formula & system & method & remark & segregation energy from its most stable form, off the lattice sites beside an empty Co site, in bulk CoSi2 (negative if bound) (most stable site) [eV] \\
\hline
W replacing Co at the Σ5 (310) symmetric tilt boundary about [001] in fluorite-structured CoSi2 & one segregated atom for every 0.89 nm² of boundary & PBEsol & not checked against measurements; a lower, rearranged form isn't counted; the solute relaxes over 1 Å off that site & -2.13 \\